Calculated properties

With r²SCAN, we obtain for one additional O atom incorporated in an amorphous Ti₆₀Ni₄₀ matrix (average over simulation cells, zero-point energy not included) (remark: not checked against measurements; a learned potential made the glass) a ΔE_sol per atom from triplet O₂(g) at the lowest-energy site of -5.88 eV.
With B3LYP-D4/C-PCM, we obtain for the first transition state in the aqueous cleavage of the Sn-O bond of Sn(CH3)(OH)2-OSn(OH)2CH3 (a cluster model of a tin-oxo resist) by HBr (3 further explicit waters, etchant at 1 mol/L, its parts already together, a path on which the metal first binds the new group; at this point: Sn-Br forms) an absolute value of the imaginary frequency of 32 cm⁻¹.
With r²SCAN, we obtain for a free-standing 0.69 nm thick (100) film of NbAs (I41md) (4 atomic layers, with 2.4 N atoms/nm² adsorbed in an ordered layer on the top face) (remark: this method missed its lab check on elements' work functions; magnetic here, unlike the bulk, perhaps spuriously) an average work function of the top and bottom surfaces of 4.80 eV.
Calculations on an O atom (bonded to 1 In, 1 Ga and 2 Zn; 3.76 Å from the defect) at an O vacancy holding one H (charge +1; as H on metal; the missing O was bonded to 1 In and 2 Zn; nearest metals Zn at 1.9 Å, In at 1.9 Å, Zn at 1.9 Å, Ga at 3.5 Å and Ga at 3.7 Å) in non-crystalline In–Ga–Zn oxide with [In]:[Ga]:[Zn] = 1:2:1 with HSE06 on r²SCAN geometries (remark: such values missed their lab check; a learned potential made the glass; includes a lasting rearrangement of the glass; the sign means little, as η is near 1) yield a ¹⁷O NMR quadrupolar coupling parameter C_Q of -1.17 MHz.
With LDA on PBEsol geometries, we obtain for a random distribution of S on the Al sublattice of CuAl₂ (I4/mcm, No. 140) (defect-to-lattice-site ratio 11.9:100, corresponding to 18% of the aluminum positions) (remark: the lattice partly rebuilt itself on relaxing) an electronic density of states at the Fermi energy, N(EF) of 0.29 states/(eV atom).
Calculations on substitutionally Br-doped w-CdSe (P6₃mc), Br_Se at 2.78% site fraction of the Se sublattice, 4.9×10²⁰ cm⁻³ (periodic impurity array (q = 0), undoped r2SCAN+rVV10 latt. params., w/o SOC) with HSE06 on r²SCAN geometries (remark: this method missed its lab check) yield a rigid-band blue shift of the absorption edge of the undoped host at the same electron density of 1.262 eV, a rigid-band electron optical effective mass of the undoped host at equal carrier density of 0.315 m_e and a ħω_p (unscreened, undoped host in the RBA, equal electron density) of 1.46 eV.
Calculations on Ag_{Ga} in GaAs (total magnetic moment 1 μB for q = -1 and 0 μB for q = -2) with r²SCAN + one-dimensional multiphonon theory with HSE06 coupling (remark: from an extrapolated curve; other routes probably dominate; such values missed their lab check badly, and real capture can be far faster) yield a direct non-radiative multiphonon capture cross-section for holes at 300 K, defect initially in charge state -2 of 1.6e-20 cm².
With HSE06, we obtain for the C_{O}–W_{Hf} complex in monoclinic HfO₂ (P2₁/c, No. 14) (charge +1, spin 1/2, on the O site with 4 Hf at a mean 2.20 Å, about C1 symmetry, nucleus: C with 1 W at 1.91 Å and 3 Hf at 2.33 to 2.44 Å, part of the defect and with the most spin) (remark: this charge is never the stable one) a smallest-magnitude principal value of the ¹³C hyperfine tensor of -12.9 MHz, a principal ¹³C hyperfine coupling constant of intermediate magnitude of -22.0 MHz, a largest-magnitude principal component of the carbon-13 HFC tensor of 150 MHz and a core spin-polarisation contribution to the ¹³C Fermi contact term of -70.6 MHz.
With r²SCAN, we obtain for Cl_{O} in monoclinic Ga₂O₃ (defect charge +1, O site with coordination number 3, local symmetry Cs) a defect bond length d_Cl-Ga (shortest) of 2.280 angstrom and a net spin magnetic moment of 0 Bohr magnetons.
With r²SCAN, we obtain for Ga on Si's site near the interface of Si3N4 on the polar faces of Al0.25Ga0.75N (1.7 Å into the amorphous Si3N4 from interface 1, the metal face, (0001), of Al0.25Ga0.75N against Si3N4, at a site bonded to 4 N) (remark: one site in one model; shallow levels aren't counted) a stable defect charge at EF − EV = 0, with EV that of Al₀.₂₅Ga₀.₇₅N of 0.00 e and a lowest-energy charge state with the Fermi level at the Al₀.₂₅Ga₀.₇₅N CBM of -1 e.
Calculations on the etch step (*CH2)2(*O)SiF + H(g) → (*CH2)2SiF• + *OH (H• breaking the Si-O back bond, from the O side; CH2 in place of two of the site's O neighbours) on α-cristobalite SiO2(101) with 4.9 single silanols per nm² (1.63 nm² cell) with transition-state theory on HSE06-D3(BJ)//r²SCAN+rVV10 (remark: this method missed its lab check on barriers; a lower path may exist; semilocal DFT tends to lower or remove radicals' barriers) yield a log10 of the rate of passage through the TS in s⁻¹ per free site from the gas-phase reactant at 1 Torr and 25 °C of -25.6, a log10 of the rate of passage through the TS in s⁻¹ per free site from the gas-phase reactant at 1 Torr and 250 °C of -12.3 and a log10 of the rate of passage through the TS in s⁻¹ per free site from the gas-phase reactant at 1 Torr and 600 °C of -5.3.
Calculations on aqueous-phase scission of the hafnium–oxygen bond in Hf(OH)₂F-OHf(OH)₃ (a molecular model for HfO₂) by H₃PO₄ (pathway other than the lowest located, new ligand first coordinates at the metal center, 3 additional waters treated explicitly, 1 molar etchant) with ωB97M-V/SMD//B3LYP-D4 (remark: this method missed its lab check; the metal has fewer neighbors than in many solids, so may react far more easily than its film; the metal may hold too few waters; ωB97M-V's barriers on metals are below measured ones; forms with a further bridge, which can be much lower, were left out) yield a free energy of activation ΔG_act (25 °C, max. rise from reactants or any prior minimum) of 53.9 kJ mol⁻¹.
With rev-vdW-DF2, we obtain for SiClF* ⟶ SiCl* + F* on the Si-terminated ZrSi₂(021) surface (c < a < b) (remark: not checked against measurements) a reaction energy at infinite separation of the adsorbed species of -0.33 eV.
Calculations on an O atom (bonded to 3 In and 1 Zn at 1.99 to 2.40 Å) in amorphous In-Zn oxide (In:Zn = 1:2) (defect-free, quenched sample 5) with LAK on r²SCAN geometries (remark: such values missed their lab check; a learned potential made the glass) yield a ¹⁷O NMR quadrupolar coupling parameter C_Q of -1.79 MHz.
Calculations on the reaction Al(CH2CHCH2)(N(CH3)2)* → Al(N(CH3)2)* + CH2CHCH2* on Al-terminated NiAl(100) with rev-vdW-DF2 (remark: this method puts whole depositions too far uphill) yield a reaction energy at infinite separation of the adsorbed species of -0.46 eV.
Calculations on a Ga atom (bonded to 4 O; 3.26 Å from the defect) at interstitial H (charge +1; as a hydroxyl; nearest metals Ga at 2.3 Å, Ga at 2.3 Å, Ga at 2.5 Å, Ga at 3.3 Å and Ga at 3.3 Å) in amorphous ternary oxide containing gallium and zinc in a mole ratio of 5 to 1 with LAK on r²SCAN geometries (remark: such values missed their lab check; a learned potential made the glass) yield a nuclear quadrupole coupling constant C_Q of ⁷¹Ga of -16.1 MHz.
Calculations on one N2 molecule in silicon-rich amorphous SiN:H network in which H makes up 13% of the atoms (Si₅₂N₅₆H₁₆ cell) (most stable site in a single supercell, center 2.24 Å from the nearest unperturbed host atom, shortest guest–host distance d(N–H) = 2.14 Å, static) with r²SCAN+rVV10 (remark: the glass is a bond-switching model; for the intact gas, which may also react with the glass) yield a sum of the net Bader charges of the molecule's atoms of -0.07 e, a molecular bond length d of 1.113 angstrom, a maximum atomic displacement of the glass of 0.21 angstrom and a glass strain energy of 0.07 eV.
Calculations on H diffusing interstitially in NiSi₂ (Fm3̄m, No. 225) with r²SCAN+rVV10 on rescaled r²SCAN geometries (remark: not checked against measurements; reaching this path from the most stable site may cost more) yield a migration barrier for 3D diffusion without ZPE correction of 0.26 eV and a migration energy Em for three-dimensional diffusion including r2SCAN ZPE of 0.26 eV.
With HSE06-D3//r²SCAN+rVV10, we obtain for InMe3 adsorbed on bare α-Al2O3(1-102) (associative (non-dissociative) adsorption at 0.82 nm⁻²) (remark: not checked against measurements) an adsorption energy, defined as E(adsorbate/surface) − E(surface) − E(free adsorbate) of -1.93 eV.
Calculations on a Ga vacancy near the interface of SiO2 on the polar faces of Al0.25Ga0.75N (3.9 Å into the Al0.25Ga0.75N from interface 2, the N face, (000-1), of Al0.25Ga0.75N against SiO2, at a site bonded to 4 N) with r²SCAN (remark: one site in one model; not converged with the cell's size; an unsure charge correction; the same calculation in HSE06 missed its lab check) yield an effective correlation energy U for defect charge q = -1 of 0.28 eV and an effective correlation energy U for defect charge q = -2 of 0.39 eV.
Calculations on the reaction MoO2I2(g) → Mo(s) + I2(g) + O2(g) with rev-vdW-DF2 (remark: this method missed its lab check, putting depositions too far uphill) yield a ΔE_elec of reaction of 5.44 eV, a reaction free energy at 200 °C with each gas at 1 bar of 4.85 eV, a reaction free energy at 300 °C with each gas at 1 bar of 4.74 eV and a reaction free energy at 400 °C with each gas at 1 bar of 4.62 eV.
With r²SCAN, we obtain for an H atom (neighbours Ga at 1.56 Å (which has 3 O), Ga at 2.06 Å (4 O); nearest O at 2.38 and 2.54 Å) at an O vacancy with one H 3.7 Å away (charge 0; as H on metal; the missing O was bonded to 3 Ga; the metals nearest to the vacant site are Ga at 1.8 Å, Ga at 1.9 Å, In at 2.7 Å, Ga at 2.9 Å and Ga at 3.8 Å) in amorphous In-Ga oxide (In:Ga = 1:2) (remark: not checked against measurements; a learned potential made the glass; this form is never the stable one in HSE06) an isotropic hyperfine coupling a_iso(¹H) of 10.6 MHz, an A_min(¹H) (hyperfine principal value of smallest magnitude) of 9.4 MHz, a principal hyperfine parameter Aii of ¹H (second largest in magnitude) of 10.2 MHz and a largest-magnitude principal value of the ¹H hyperfine tensor of 12.2 MHz.
With PBE0-D3(BJ)//ωB97X-D3(BJ), we obtain for the gas-phase dissociative electron capture by Y(iPr)Cl₂ to YCl₂ + the isopropyl carbanion (remark: not checked against measurements) a reaction threshold energy from thermochemistry at 0 K of 2.90 eV.
With r²SCAN, we obtain for the W_{Hf}–Hᵢ complex in HfZrO₄ (Pc, No. 7) (net spin moment: 1 μB for charge 0, 2 μB for charge -1, metastable defect configuration for charge -1) (remark: this method missed its lab check) a (0/−) defect level above the top of the valence band of 3.65 eV and a (0/−) defect level below the bottom of the conduction band of 0.82 eV.
With r²SCAN, we obtain for the Pt_{Si}–Naᵢ complex in Si (ground-state structure at each charge state q) (remark: the spin is unsure) a defect relaxation volume in charge state -1 at EF = E_VBM of 12.5 Å³, an Ω_rel for q = -1 with EF at the conduction-band minimum of 15.4 Å³, a biaxial strain coefficient of the defect formation energy ((001) plane, tensile positive), lowest value over all orientations, charge state -1, Fermi energy at the valence-band edge of -254 meV/%, a largest (most positive) strain derivative of the formation energy among defect orientations, (001) biaxial tension, charge state -1, Fermi level at the valence band maximum of -17 meV/%, a rate of change of the formation energy with uniaxial-stress tensile strain along [110], q = -1, Fermi energy at the valence band edge, lowest value over orientations of -124 meV/% and a formation energy change per unit tensile strain under [110] uniaxial stress, highest value over orientations, q = -1, EF at the valence band maximum of -8 meV/%.
Calculations on one Al adatom at the A step of Zr(0001), the step with a square microfacet with r²SCAN+rVV10 (remark: the slab's magnetism may be an artefact) yield an energy change on moving from the terrace to the foot of the step of -0.844 eV.
With r²SCAN on HSE06 geometries, we obtain for vanadium in an interstitial position in zinc-blende SiGe (an ordered alloy, charge +1, spin 2, about Td symmetry, nucleus: V with 4 Si at 2.51 Å and 6 Ge at 2.80 to 2.82 Å, part of the defect and with the most spin) (remark: transition-metal guests' couplings missed their lab check; the ground state is unsure; a mean over unlike nuclei or directions; the orbital term is left out, and may be large) an isotropic part of the ⁵¹V A tensor of -11.7 MHz and a ⁵¹V anisotropic hyperfine coupling constant b (A∥ = A_iso + 2b) of 0.00 MHz.
With r²SCAN+rVV10, we obtain for a gain peak (mostly the antisymmetric deformation of CH3 bonded to C; the higher in wavenumber of 2 such) in the infrared difference spectrum (after less before, reacting groups only, field normal to the surface, 20 cm-1 line width) of the step Cu(acac)2 → Cu(acac)* + acac* on uncovered (0001) face of ruthenium (1.0 nm² surface cell) (remark: not checked against measurements; the product may have lower forms) an increase in IIR per cell, reported as one line of the same peak amplitude of 2.4 km/mol.
With HSE06, we obtain for Br on As's site in Ga7AlAs8 (F-43m) (an ordered alloy, on the 16e site with 4 Ga neighbours at a mean 2.46 Å, with the pure elements as reservoirs) (remark: not checked against measurements) an E_form (EF at midgap) of 1.13 eV, a most stable charge state with the Fermi level at midgap of 2 e, a ΔEf(q = +2) with the Fermi energy at the VBM of -0.35 eV and a ΔEf(q = +1) with the Fermi energy at the VBM of 1.01 eV.
With binary-encounter-Bethe (BEB) theory on G0W0 levels//ωB97X-D3(BJ), we obtain for gaseous Se(OH)(OEt) (name: ethoxo(hydroxo)selenium) (remark: not checked against measurements) a total electron impact ionisation cross-section at 10 eV of 0.226 Å², a total electron impact ionisation cross-section at 12 eV of 0.726 Å², a total electron impact ionisation cross-section at 15 eV of 2.00 Å², a total electron impact ionisation cross-section at 20 eV of 4.85 Å², a total electron impact ionisation cross-section at 30 eV of 9.10 Å² and a total electron impact ionisation cross-section at 50 eV of 12.7 Å².
Calculations on an individual Fe atom on the (111) surface of Au with r²SCAN+rVV10 (remark: this method missed its lab check on metal adatoms) yield an E_ads (vs. isolated atom, negative = bound) of -3.127 eV.
Calculations on Mg_{Cu} in cuprite (Cu₂O) (total magnetic moment 0 μB for q = +1 and 1 μB for q = 0) with DD-r²SCAN (remark: it has rearranged away from the named sites) yield an offset ΔQ of the potential energy curve minima for charge states +1 and 0 of 2.47 amu^½ Å and a largest atomic displacement between the +1 and 0 charge states of 0.13 angstrom.